{"formula": "Ru segregated at the Σ9 (221)[1-10] symmetric tilt grain boundary in fcc Rh", "case": "most stable site, solute coverage of 1 atom per 0.87 nm²", "xc": "DFT (r2SCAN)", "distance from the Ru solute to the nearest Rh atom [Å]": 2.65, "Bader charge of the Ru solute [e]": 0.27, "local magnetic moment of the Ru solute from Hirshfeld analysis [μ_B]": 0.00, "Ru solute Voronoi volume [Å³]": 13.5}